First-principles data

| Crystal | Space group | Case | Method | Result |
|---|---|---|---|---|
| AuGaSe2 | No. 5 | Mössbauer hyperfine parameters of 197Au | r2SCAN+rVV10 | quadrupole splitting (Au) -4.46 mm/s; field gradient Vzz (Au) -39.8 ×10²¹ V/m²; field gradient's asymmetry (Au) 0.60 |
| Zr2IrGe | P21/m | 193Ir Mössbauer spectrum | r2SCAN meta-GGA | quadrupole splitting (Ir) 1.44 mm/s; field gradient Vzz (Ir) 9.18 ×10²¹ V/m²; field gradient's asymmetry (Ir) 0.30 |
| CaIr2Ga2 | No. 139 | Mössbauer hyperfine parameters of 193Ir | r2SCAN meta-GGA | quadrupole splitting (Ir) 0.30 mm/s; field gradient Vzz (Ir) 1.94 ×10²¹ V/m²; field gradient's asymmetry (Ir) 0.00 |
| NbV2Ir | No. 40 | Mössbauer hyperfine parameters of 193Ir | r2SCAN meta-GGA | quadrupole splitting (Ir) -0.21 mm/s; field gradient Vzz (Ir) -1.35 ×10²¹ V/m²; field gradient's asymmetry (Ir) 0.03 |
| C24H37AuCl4O10 | P-1 | 197Au Mössbauer spectrum | r2SCAN+rVV10 | quadrupole splitting (Au) 0.94 mm/s; field gradient Vzz (Au) 8.28 ×10²¹ V/m²; field gradient's asymmetry (Au) 0.65 |
| Y3RhAu2In3 | No. 189 | Mössbauer hyperfine parameters of 197Au | r2SCAN meta-GGA | quadrupole splitting (Au) 2.90 mm/s; field gradient Vzz (Au) 27.4 ×10²¹ V/m²; field gradient's asymmetry (Au) 0.00 |
| LaAu2Al2 | No. 139 | Mössbauer hyperfine parameters of 197Au | r2SCAN meta-GGA | quadrupole splitting (Au) 0.44 mm/s; field gradient Vzz (Au) 4.14 ×10²¹ V/m²; field gradient's asymmetry (Au) 0.00 |
| La5AuTe4 | I4/m | 197Au Mössbauer spectrum | r2SCAN+rVV10 | quadrupole splitting (Au) -2.39 mm/s; field gradient Vzz (Au) -22.5 ×10²¹ V/m²; field gradient's asymmetry (Au) 0.00 |
| Zr4CuAu | P4/mmm | 197Au Mössbauer spectrum | r2SCAN meta-GGA | quadrupole splitting (Au) -1.95 mm/s; field gradient Vzz (Au) -18.4 ×10²¹ V/m²; field gradient's asymmetry (Au) 0.00 |
| YRhIrGa2 | No. 119 | Mössbauer hyperfine parameters of 193Ir | r2SCAN meta-GGA | quadrupole splitting (Ir) 1.70 mm/s; field gradient Vzz (Ir) 11.0 ×10²¹ V/m²; field gradient's asymmetry (Ir) 0.00 |
| IrPt2Zn5 | No. 139 | Mössbauer hyperfine parameters of 193Ir | r2SCAN meta-GGA | quadrupole splitting (Ir) -1.60 mm/s; field gradient Vzz (Ir) -10.4 ×10²¹ V/m²; field gradient's asymmetry (Ir) 0.00 |
| Ca3Au2Si3 | No. 63 | Mössbauer hyperfine parameters of 197Au | r2SCAN meta-GGA | quadrupole splitting (Au) 5.40 mm/s; field gradient Vzz (Au) 50.8 ×10²¹ V/m²; field gradient's asymmetry (Au) 0.09 |
| CaZr2Ir2 | I4/mmm | 193Ir Mössbauer spectrum | r2SCAN meta-GGA | quadrupole splitting (Ir) -3.92 mm/s; field gradient Vzz (Ir) -25.4 ×10²¹ V/m²; field gradient's asymmetry (Ir) 0.00 |
| Sr2Pt4AuSi3 | No. 115 | Mössbauer hyperfine parameters of 197Au | r2SCAN meta-GGA | quadrupole splitting (Au) 0.79 mm/s; field gradient Vzz (Au) 7.46 ×10²¹ V/m²; field gradient's asymmetry (Au) 0.00 |
| Mg8Au2In | No. 44 | Mössbauer hyperfine parameters of 197Au | r2SCAN meta-GGA | quadrupole splitting (Au) 0.79 mm/s; field gradient Vzz (Au) 7.37 ×10²¹ V/m²; field gradient's asymmetry (Au) 0.30 |
| CsOsIrP2 | No. 119 | Mössbauer hyperfine parameters of 193Ir | r2SCAN meta-GGA | quadrupole splitting (Ir) 3.75 mm/s; field gradient Vzz (Ir) 24.3 ×10²¹ V/m²; field gradient's asymmetry (Ir) 0.00 |
| La2AuZn4Si3 | No. 115 | Mössbauer hyperfine parameters of 197Au | r2SCAN meta-GGA | quadrupole splitting (Au) -2.43 mm/s; field gradient Vzz (Au) -22.9 ×10²¹ V/m²; field gradient's asymmetry (Au) 0.00 |
| Ti3IrSe8 | No. 166 | Mössbauer hyperfine parameters of 193Ir | r2SCAN+rVV10 | quadrupole splitting (Ir) -2.31 mm/s; field gradient Vzz (Ir) -15.0 ×10²¹ V/m²; field gradient's asymmetry (Ir) 0.00 |
| Y5IrPd4 | P4/mmm | 193Ir Mössbauer spectrum | r2SCAN meta-GGA | quadrupole splitting (Ir) 0.21 mm/s; field gradient Vzz (Ir) 1.36 ×10²¹ V/m²; field gradient's asymmetry (Ir) 0.00 |
| SrIr3Si7 | No. 167 | Mössbauer hyperfine parameters of 193Ir | r2SCAN meta-GGA | quadrupole splitting (Ir) 1.03 mm/s; field gradient Vzz (Ir) 5.96 ×10²¹ V/m²; field gradient's asymmetry (Ir) 0.88 |
| TiNbAuZn | No. 47 | Mössbauer hyperfine parameters of 197Au | r2SCAN meta-GGA | quadrupole splitting (Au) -2.52 mm/s; field gradient Vzz (Au) -20.9 ×10²¹ V/m²; field gradient's asymmetry (Au) 0.94 |
| Mg4Ir2B3 | No. 12 | Mössbauer hyperfine parameters of 193Ir | r2SCAN meta-GGA | quadrupole splitting (Ir) 5.18 mm/s; field gradient Vzz (Ir) 33.4 ×10²¹ V/m²; field gradient's asymmetry (Ir) 0.20 |
| RbAuBr4 | P21/c | 197Au Mössbauer spectrum | r2SCAN+rVV10 | quadrupole splitting (Au) 0.56 mm/s; field gradient Vzz (Au) 5.01 ×10²¹ V/m²; field gradient's asymmetry (Au) 0.59 |
| Ba2RhAu | No. 11 | Mössbauer hyperfine parameters of 197Au | r2SCAN meta-GGA | quadrupole splitting (Au) 2.86 mm/s; field gradient Vzz (Au) 25.6 ×10²¹ V/m²; field gradient's asymmetry (Au) 0.56 |
| Ir2Te3 | R-3c | 193Ir Mössbauer spectrum | r2SCAN meta-GGA | quadrupole splitting (Ir) 0.68 mm/s; field gradient Vzz (Ir) 4.38 ×10²¹ V/m²; field gradient's asymmetry (Ir) 0.00 |
| V4AuGaN2 | P-6m2 | 197Au Mössbauer spectrum | r2SCAN meta-GGA | quadrupole splitting (Au) -1.95 mm/s; field gradient Vzz (Au) -18.4 ×10²¹ V/m²; field gradient's asymmetry (Au) 0.00 |
| Y2RhAuC | No. 123 | Mössbauer hyperfine parameters of 197Au | r2SCAN meta-GGA | quadrupole splitting (Au) -0.74 mm/s; field gradient Vzz (Au) -7.00 ×10²¹ V/m²; field gradient's asymmetry (Au) 0.00 |
| Sr3Au4Al4 | No. 217 | Mössbauer hyperfine parameters of 197Au | r2SCAN meta-GGA | quadrupole splitting (Au) -2.26 mm/s; field gradient Vzz (Au) -21.3 ×10²¹ V/m²; field gradient's asymmetry (Au) 0.00 |
| YAu2Zn4 | No. 136 | Mössbauer hyperfine parameters of 197Au | r2SCAN meta-GGA | quadrupole splitting (Au) 2.18 mm/s; field gradient Vzz (Au) 19.6 ×10²¹ V/m²; field gradient's asymmetry (Au) 0.55 |
| Ca6AuIn5 | No. 65 | Mössbauer hyperfine parameters of 197Au | r2SCAN meta-GGA | quadrupole splitting (Au) -0.61 mm/s; field gradient Vzz (Au) -5.56 ×10²¹ V/m²; field gradient's asymmetry (Au) 0.46 |
| CaLaAu2Zn2 | No. 164 | Mössbauer hyperfine parameters of 197Au | r2SCAN meta-GGA | quadrupole splitting (Au) 3.55 mm/s; field gradient Vzz (Au) 33.4 ×10²¹ V/m²; field gradient's asymmetry (Au) 0.00 |
| La5AuSe8 | No. 82 | Mössbauer hyperfine parameters of 197Au | r2SCAN+rVV10 | quadrupole splitting (Au) 1.77 mm/s; field gradient Vzz (Au) 16.7 ×10²¹ V/m²; field gradient's asymmetry (Au) 0.00 |